Compound & Symmetry & Case & Functional & Remark & Surface energy per unit area [J/m^2] \\
\hline
(11$\bar{2}$0)-oriented ordered Ba$_{0.75}$Sr$_{0.25}$ surface & P$\bar{6}$m2, no. 187 & 8.6 Å film & hybrid DFT (HSE06) & doubtful: it includes the strain energy of another functional's geometry & 0.3 \\